DFT results

Compound  System  Theory  Remark  Segregation energy at the most stable site, relative to the most stable site in bulk Mo (negative = bound) [eV]
F at the Σ3 (112)[1-10] symmetric tilt grain boundary (coherent twin) in bcc Mo  1.37 solute atoms per nm²  r2SCAN meta-GGA  this method missed its lab check  -0.98